r2SCAN meta-GGA run on Ga1 Hf2 N1 (space group R3̄m, no. 166) finished: ρ_0λ within the basal plane = 15.06 10⁻¹⁶ Ω m², ρλ figure of merit for c-axis transport = 15.87 10⁻¹⁶ Ω m²
DFT (PBEsol) run on ordered Mg₀.₅Zn₀.₅Pt (space group P4/mmm, no. 123) finished: ρ_0λ within the basal plane = 14.21 10⁻¹⁶ Ω m², ρλ figure of merit for c-axis transport = 9.644 10⁻¹⁶ Ω m², Poisson's ratio (Hill) = 0.314, longitudinal wave velocity of the polycrystalline aggregate = 4.381 km s⁻¹, transverse elastic wave velocity in the polycrystal = 2.280 km s⁻¹, Debye temperature (elastic) = 311.3 K
DFT (PBEsol) run on Ag1 Zn1 (space group R3̄m, no. 166) finished: ρ_0λ within the basal plane = 8.646 10⁻¹⁶ Ω m², ρλ figure of merit for c-axis transport = 8.117 10⁻¹⁶ Ω m²
r2SCAN meta-GGA run on As1 Cu2 Te1 (space group P6̄m2, no. 187), on the lattice of Pd2AsTe finished: ρ_0λ within the basal plane = 10.40 10⁻¹⁶ Ω m², ρλ figure of merit for c-axis transport = 6.644 10⁻¹⁶ Ω m²